Crystal & Space group & Case & Functional & Remark & Result \\
\hline
cubic In2 Ir1 Li1 & Fm$\bar{3}$m & - & RPBE + Boltzmann transport & the same calculation in r2SCAN missed its lab check & phonon-limited electrical resistivity at 295 K 10.7 μΩ cm; phonon-limited electrical resistivity at 373 K 13.7 μΩ cm; phonon-limited electrical resistivity at 673 K 24.9 μΩ cm \\
cubic Li2 Pt1 Sb1 & F$\bar{4}$3m & - & RPBE + Boltzmann transport with electron-phonon scattering & the same calculation in r2SCAN missed its lab check & phonon-limited electrical resistivity at 295 K 21.7 μΩ cm; EMFP at 295 K (ρλ product / phonon-limited resistivity) 5.51 nm \\
damiaoite (PtIn$_2$) & - & - & r2SCAN + spin-orbit coupling + Boltzmann transport & the same calculation in r2SCAN missed its lab check & phonon-limited electrical resistivity at 295 K 6.28 μΩ cm; phonon-limited electrical resistivity at 373 K 8.00 μΩ cm; phonon-limited electrical resistivity at 673 K 14.6 μΩ cm \\
Ta2Si & I4/mcm & - & PBEsol + Boltzmann transport & the same calculation in r2SCAN missed its lab check & phonon-limited electrical resistivity along a at 295 K 43.5 μΩ cm; ρ$_{ph}$ along the c axis at 295 K 27.6 μΩ cm; ρ$_{ph}$,avg at 295 K (average over directions) 36.5 μΩ cm \\
cubic Ge1 Li1 Rh2 & Fm$\bar{3}$m & - & PBEsol + Boltzmann transport with electron-phonon scattering & the same calculation in r2SCAN missed its lab check & phonon-limited electrical resistivity at 295 K 3.36 μΩ cm; EMFP at 295 K (ρλ product / phonon-limited resistivity) 32.5 nm \\
orthorhombic Pd1 Y1 & Cmcm & axes a < c < b & PBEsol + Boltzmann transport with electron-phonon scattering & the same calculation in r2SCAN missed its lab check & phonon-limited electrical resistivity along a at 295 K 14.2 μΩ cm; ρ$_b$(295 K), phonon-limited 24.4 μΩ cm; ρ$_{ph}$ along the c axis at 295 K 10.2 μΩ cm; phonon-limited electrical resistivity at 295 K from the direction-averaged conductivity 14.3 μΩ cm; EMFP at 295 K (ρλ product / phonon-limited resistivity) 8.58 nm \\
gamma-TiAl & P4/mmm & - & PBEsol + Boltzmann transport & the same calculation in r2SCAN missed its lab check & phonon-limited electrical resistivity along a at 295 K 16.0 μΩ cm; ρ$_{ph}$ along the c axis at 295 K 29.0 μΩ cm; ρ$_{ph}$,avg at 295 K (average over directions) 18.8 μΩ cm \\
cubic ordered Mg$_{0.5}$Zn$_{0.5}$Ag & Fm$\bar{3}$m & - & r2SCAN + Boltzmann transport with electron-phonon scattering & this method missed its lab check & phonon-limited electrical resistivity at 295 K 4.72 μΩ cm; EMFP at 295 K (ρλ product / phonon-limited resistivity) 18.7 nm \\
InTaSe2 & P-6m2 & - & r2SCAN + Boltzmann transport with electron-phonon scattering & this method missed its lab check; the lattice has imaginary phonons at 295 K in one or more functionals; the phonons aren't converged & phonon-limited electrical resistivity along a at 295 K 99.5 μΩ cm; ρ$_{ph}$ along the c axis at 295 K 81.3 μΩ cm; phonon-limited electrical resistivity at 295 K from the direction-averaged conductivity 92.6 μΩ cm; EMFP at 295 K (ρλ product / phonon-limited resistivity) 2.71 nm \\
L12 Pt$_3$Zn & Pm$\bar{3}$m & - & PBEsol + Boltzmann transport with electron-phonon scattering & the same calculation in r2SCAN missed its lab check & phonon-limited electrical resistivity at 295 K 13.3 μΩ cm; EMFP at 295 K (ρλ product / phonon-limited resistivity) 5.06 nm \\
Pt2Mo-type VNi$_2$ & - & - & r2SCAN + Boltzmann transport & this method missed its lab check & phonon-limited electrical resistivity along a at 295 K 9.44 μΩ cm; ρ$_b$(295 K), phonon-limited 13.2 μΩ cm; ρ$_{ph}$ along the c axis at 295 K 41.8 μΩ cm; ρ$_{ph}$,avg at 295 K (average over directions) 14.6 μΩ cm \\
half-Heusler MgNiSb & F$\bar{4}$3m & - & PBEsol + Boltzmann transport & the same calculation in r2SCAN missed its lab check & phonon-limited electrical resistivity at 295 K 7.96 μΩ cm; phonon-limited electrical resistivity at 373 K 10.3 μΩ cm; phonon-limited electrical resistivity at 673 K 18.9 μΩ cm \\
B31 NiSi & - & cell setting with b < a < c & r2SCAN + Boltzmann transport with electron-phonon scattering & this method missed its lab check & phonon-limited electrical resistivity along a at 295 K 8.66 μΩ cm; ρ$_b$(295 K), phonon-limited 9.55 μΩ cm; ρ$_{ph}$ along the c axis at 295 K 9.25 μΩ cm; phonon-limited electrical resistivity at 295 K from the direction-averaged conductivity 9.14 μΩ cm; EMFP at 295 K (ρλ product / phonon-limited resistivity) 13.9 nm \\
B2 RuAl & Pm$\bar{3}$m & - & PBEsol + Boltzmann transport & the same calculation in r2SCAN missed its lab check & phonon-limited electrical resistivity at 295 K 6.45 μΩ cm; phonon-limited electrical resistivity at 373 K 8.38 μΩ cm; phonon-limited electrical resistivity at 673 K 15.5 μΩ cm \\
tetragonal Mg2 Rh1 & I4/mmm & - & PBEsol + Boltzmann transport with electron-phonon scattering & the same calculation in r2SCAN missed its lab check & phonon-limited electrical resistivity along a at 295 K 6.86 μΩ cm; ρ$_{ph}$ along the c axis at 295 K 5.07 μΩ cm; phonon-limited electrical resistivity at 295 K from the direction-averaged conductivity 6.14 μΩ cm; EMFP at 295 K (ρλ product / phonon-limited resistivity) 21.2 nm \\
orthorhombic Ba1 Sn1 & Cmcm & axis convention c < a < b & PBEsol + Boltzmann transport with electron-phonon scattering & the same calculation in r2SCAN missed its lab check & phonon-limited electrical resistivity along a at 295 K 68.6 μΩ cm; ρ$_b$(295 K), phonon-limited 216 μΩ cm; ρ$_{ph}$ along the c axis at 295 K 38.1 μΩ cm; phonon-limited electrical resistivity at 295 K from the direction-averaged conductivity 66.0 μΩ cm; EMFP at 295 K (ρλ product / phonon-limited resistivity) 8.17 nm \\
1T-CoTe$_2$ & - & - & RPBE + Boltzmann transport with electron-phonon scattering & the same calculation in r2SCAN missed its lab check; without dispersion, so weakly bound layers or chains may lie too far apart & phonon-limited electrical resistivity along a at 295 K 30.1 μΩ cm; ρ$_{ph}$ along the c axis at 295 K 79.0 μΩ cm; phonon-limited electrical resistivity at 295 K from the direction-averaged conductivity 37.9 μΩ cm; EMFP at 295 K (ρλ product / phonon-limited resistivity) 4.36 nm \\
orthorhombic Ru2 Si1 & Pnma & - & PBEsol + Boltzmann transport & the same calculation in r2SCAN missed its lab check; the mean free path is too short for Boltzmann transport to be reliable & phonon-limited electrical resistivity along a at 295 K 48.7 μΩ cm; ρ$_b$(295 K), phonon-limited 24.1 μΩ cm; ρ$_{ph}$ along the c axis at 295 K 42.5 μΩ cm; ρ$_{ph}$,avg at 295 K (average over directions) 35.1 μΩ cm \\
cubic Hg1 Sr1 & Pm$\bar{3}$m & - & r2SCAN + Boltzmann transport with electron-phonon scattering & this method missed its lab check & phonon-limited electrical resistivity at 295 K 17.4 μΩ cm; EMFP at 295 K (ρλ product / phonon-limited resistivity) 7.82 nm \\
Ti$_2$AlC MAX phase & - & - & r2SCAN + Boltzmann transport & this method missed its lab check & phonon-limited electrical resistivity along a at 295 K 8.23 μΩ cm; ρ$_{ph}$ along the c axis at 295 K 32.1 μΩ cm; ρ$_{ph}$,avg at 295 K (average over directions) 10.9 μΩ cm \\
Heusler ScNi$_2$In & - & - & r2SCAN + spin-orbit coupling + Boltzmann transport & the same calculation in r2SCAN missed its lab check & phonon-limited electrical resistivity at 295 K 14.9 μΩ cm; phonon-limited electrical resistivity at 373 K 19.0 μΩ cm; phonon-limited electrical resistivity at 673 K 34.7 μΩ cm \\
L12 ScGa3 & Pm-3m & - & r2SCAN + Boltzmann transport with electron-phonon scattering & this method missed its lab check & phonon-limited electrical resistivity at 295 K 12.5 μΩ cm; EMFP at 295 K (ρλ product / phonon-limited resistivity) 7.35 nm \\
orthorhombic Al3 Ni5 & Cmmm & with b the longer of the a and b axes & RPBE + Boltzmann transport & the same calculation in r2SCAN missed its lab check & phonon-limited electrical resistivity along a at 295 K 13.2 μΩ cm; ρ$_b$(295 K), phonon-limited 20.3 μΩ cm; ρ$_{ph}$ along the c axis at 295 K 12.7 μΩ cm; ρ$_{ph}$,avg at 295 K (average over directions) 14.8 μΩ cm \\
cubic Laves phase CuBe$_2$ & - & - & RPBE + Boltzmann transport & the same calculation in r2SCAN missed its lab check & phonon-limited electrical resistivity at 295 K 5.46 μΩ cm; phonon-limited electrical resistivity at 373 K 7.60 μΩ cm; phonon-limited electrical resistivity at 673 K 15.6 μΩ cm \\